| formula | space group | functional | computed band-gap energy [eV] |
|---|---|---|---|
| IrN2 | P21/c | LDA | 0.3 |
| Ti10Zn8GaGe | #139 | r2SCAN+SOC | 0.0 |